In₂O₃ (cubic, Ia-3) with a substitutional Al content of 9.5×10²⁰/cm³ (3.12% of In lattice sites), periodic array of neutral dopants, site beside 6 O, at the undoped r2SCAN lattice, site symmetry -3, no spin-orbit coupling / LAK on r2SCAN geometries (remark: not checked against measurements; another form is close in energy, and other methods may prefer it) / rms electron–defect scattering matrix element of the dopant multiplied by supercell volume Ω, for q = 0.62 Å⁻¹ at 1.21 eV from the conduction band edge: 22 eV Å³
β-phase Ga₂O₃ (C2/m) doped on Ga sites to Sn/(Sn + Ga) = 1.67 at.% (6.3×10²⁰ Sn atoms/cm³), periodic array of neutral dopants, site beside 6 O, at the undoped r2SCAN lattice, site symmetry m, no spin-orbit coupling / TASK on r2SCAN geometries (remark: not checked against measurements) / rms electron–defect scattering matrix element of the dopant multiplied by supercell volume Ω, for q = 0.56 Å⁻¹ at 0.92 eV from the conduction band edge: 130 eV Å³